Simulation summary

Within ωB97M-V//r²SCAN+rVV10, the reaction Zn* + F* + HNMe2(g) → Zn(NMe2)* + HF(g) at a top Zn atom (originally bonded to 4 F and 1 O) on fluorinated wurtzite ZnO(10-10), with 11.9 F per nm² (1.34 nm² cell) (remark: not checked against measurements; the surface is metastable, as it has a lower form) is found to have a ΔE_rxn for the ligand-uptake step of -0.11 eV.